The reaction Al-O + HCl → Al-Cl + H-O of one molecule with one Al-O bond in amorphous Al2SiO5 (lowest found in a search over such bonds) was studied in PBE0-D3(BJ) on r2SCAN+rVV10 geometries (remark: barely checked against measurements; a learned potential made the glass; probably about 0.2 eV too low, to judge by coupled cluster on molecules; the search is unsure in glasses with a metal; the molecule may have easier ways to react), where its energy of the activated complex relative to the free gas and the bare glass equals -0.27 eV.

Within DFT (r2SCAN), the (01-11) facet of O2Si (P3121) (α-quartz, 16.7 Å slab, stepped surface, 7.31 × 9.83 Å surface cell at 110°, on one of the two faces, O atom 0.90 Å below the topmost atom) (remark: the slab may have begun to change phase, so it may depend on the thickness; the clean faces are a reconstruction, which may need heat to form; may depend on the slab's thickness; the indices depend on the axes' setting, which may be turned 180° about c from the usual one) is found to have a QTAIM atomic charge of -1.62 e and a shortest O-Si interatomic distance of 1.606 angstrom.

Within PBEsol on rescaled r2SCAN geometries, a freestanding 1.1-nm-thick (100)-oriented thin film of CoSi (P213) (20 at. layers, each face Co/Si-term. and cut 0.87 Å above next Co/Si layer, ordered Cl(ads) on top face, 5.2 at./nm², T = 300 K, I ∥ higher-conductance in-plane <100>) (remark: not checked against measurements; functionals differ widely on its moments) is found to have a width-normalised ballistic conductance for a chemical potential shift of -0.2 eV of 5.03 G₀/nm, a width-normalised ballistic conductance for a chemical potential shift of -0.1 eV of 3.91 G₀/nm, a width-normalised ballistic conductance for a chemical potential shift of +0.1 eV of 4.20 G₀/nm and a width-normalised ballistic conductance for a chemical potential shift of +0.2 eV of 3.42 G₀/nm.

an intermediate of the gas-phase insertion CoCl2 + SiF2 → Co(SiClF2)Cl (quartet, with both the old and the new bonds) was studied in ωB97X-D3(BJ), where its length of the Co–Cl bond that is cleaved in the reaction equals 2.41 angstrom, its MBO(Co–Cl) for the bond broken during the reaction equals 0.47, its Co-Si bond distance (bond that forms during the reaction) equals 2.32 angstrom, its Mayer bond index of the Co-Si bond that the reaction creates equals 0.85, its Si-Cl bond distance (bond that forms during the reaction) equals 2.22 angstrom and its Mayer bond index of the Si-Cl bond that the reaction creates equals 0.77.

the aqueous equilibrium [Ir(H2O)6]³⁺ + C2H3O2⁻ ⇌ [Ir(C2H3O2)(H2O)5]²⁺ + H2O (ligand, in any protonation state: acetate) was studied in PBE0-D3(BJ)/SMD//B3LYP-D4 with 12 explicit outer waters (remark: the same calculation in ωB97M-V/SMD missed its lab check; the method's mean absolute error on like measurements is 3.3 log units), where its common logarithm of the equilibrium binding constant at 25 °C equals 6.9.

Within rev-vdW-DF2, an ordered monolayer of the phosphonic acid C6H7O3P (R-PO(OH)2 → RPO3H* + H*, R = phenyl, H* on a surface anion) on unpassivated (10-10) face of wurtzite ZnO (2.98 molecules/nm², 1 per cell) (remark: this kind of calculation missed its lab check; such changes were mostly too negative) is found to have a coating-induced vacuum level shift without band bending of -0.72 eV.

Within r2SCAN+rVV10, B1-phase GaN with Mg occupying 12.5% and W occupying 4.17% of cation sites (σ = 0, single SQS configuration, Ga40Mg6W2N48) is found to have an effective CN of N of 5.8 and an average bond length l_av of N of 2.108 angstrom.

H-containing P_Si complex near the interface of HfO2/SiO2 on Si0.75Ge0.25(001) coherently strained to Si (2.1 Å below interface 1 on the Si0.75Ge0.25 side, top SiO2/Si0.75Ge0.25(001) interface) was studied in HISS (remark: one site in one model; includes a wider rearrangement of the stack; its depth differs with its charge; not checked against measurements), where its dissociation energy for release of a free H atom, defect charge q = +1 in both initial and final states equals 1.81 eV.